Computed values

compound & space group & system & method & remark & bulk modulus [GPa] & measured \\
\hline
CsErS2 & P63/mmc & - & PET-OMat-S (machine-learned potential) & not the ground state & 42 & - \\
TiV5 & Cmmm & - & DFT-PBEsol & - & 176 & - \\
CrPt$_2$ & Cmcm & - & SevenNet-0 (machine-learned potential) & - & 219 & - \\
BaCu$_2$GaS$_4$ & I$\bar{4}$2m & - & SevenNet-0 (machine-learned potential) & - & 52 & - \\
ZrAuSn & P63mc & - & PET-OMAD-S (machine-learned potential) & - & 111 & - \\
Cr2SnC & R3m & - & DFT-r2SCAN & - & 100 & - \\
fluorite-type MgF$_2$ & - & - & DFT-PBEsol & - & 114 & MgF2 (rutile, P42/mnm): bulk modulus = 100.13 GPa (single crystal, 293 K, isothermal, Hill average from single-crystal constants, ultrasonic pulse) \\
MgScAlHfO$_6$ & R3 & - & DFT-r2SCAN & - & 193 & - \\
K$_2$ZrF$_4$Br$_2$ & I4/mmm & - & DFT-r2SCAN & - & 19 & - \\
ScCo$_2$ & Fd$\bar{3}$m & - & DFT-PBEsol & - & 92 & - \\
TiMoGe2Si2 & F222 & - & PET-OMat-S (machine-learned potential) & - & 159 & - \\
Ga$_6$NP$_4$As & P3m1 & - & GFN1-xTB (tight binding) & - & 69 & - \\
ZrPdPb & F$\bar{4}$3m & keeping the TiPdPb lattice & DFT-PBEsol & - & 174 & - \\
Sr$_2$PdLiAs$_2$ & Pmma & - & MACE-MPA-0 (machine-learned potential) & - & 51 & - \\
MgCoGe & P4/nmm & - & DFT-HSE06 & - & 101 & - \\
CsHg & Pm$\bar{3}$m & - & DFT-r2SCAN & - & 8 & - \\
YTaNi2Sn2 & R3m & - & MACE-MPA-0 (machine-learned potential) & - & 114 & - \\
MgVI$_4$ & P2/m & - & PET-OMat-S+D3(BJ) (machine-learned potential) & - & 22 & - \\
Li$_2$ReCl$_6$ & P$\bar{3}$1m & - & r2SCAN+rVV10 & not the ground state & 18 & - \\
TaCoGe2 & P4/nmm & on the lattice of HfCoGe2 & DFT-r2SCAN & - & 129 & - \\
V$_2$MoTiN$_4$ & P$\bar{6}$m2 & - & DFT-PBEsol & - & 337 & - \\
K2ZrF6 & P-62m & - & DFT-PBEsol & - & 55 & - \\
CsRbCaFeH$_6$ & P3m1 & - & DFT-PBEsol & - & 16 & - \\
La2Co2PbGe3Si2 & Cm & - & MACE-MPA-0 (machine-learned potential) & - & 89 & - \\
TaCr$_2$AlC$_2$ & P6$_3$/mmc & - & DFT-HSE06 & - & 162 & - \\
Ba$_2$PtHgN & P4/mmm & - & MACE-MPA-0 (machine-learned potential) & - & 45 & - \\
Ca$_2$MnBr$_6$ & R$\bar{3}$ & - & rev-vdW-DF2 & - & 17 & - \\
FeCoO$_4$ & Imm2 & - & MACE-MPA-0 (machine-learned potential) & - & 116 & - \\
NaNbTe2 & P-6m2 & - & HISS+SOC & - & 53 & - \\
Hf$_3$Si$_5$Ge & C2 & - & DFT-PBEsol & - & 145 & - \\
ZrRuFeSn & F$\bar{4}$3m & - & DFT-PBEsol & - & 200 & - \\
Ti2SiSbTe2 & P-4m2 & - & rVV10 & - & 79 & - \\